First-principles data

[r2SCAN] Ni2 Pt1 Ru1 (P4/mmm): unscreened free-carrier plasma energy ħω_p = 5.77 eV, unscreened plasma energy (minimum over polarisation directions) = 4.78 eV, lowest plasmon frequency = 23.58 eV, localized surface plasmon resonance quality factor −ε1/ε2 at 633 nm = 0.96, fraction of incident sunlight absorbed by an opaque specimen = 21 %, daylight transmittance of a 10 nm film = 14 %
[r2SCAN] Sr3PdSn3Ge2 (P-62m): principal EFG component Vzz at the Sr site = -1.39 ×10²¹ V/m², Sr-site field-gradient asymmetry parameter = 0.75, unsigned quadrupole coupling constant (QCC) of Sr = 10.3 MHz, frequency of the uppermost Sr NQR line = 1.63 MHz, principal EFG component Vzz at the Pd site = 0.88 ×10²¹ V/m², Pd-site field-gradient asymmetry parameter = 0.00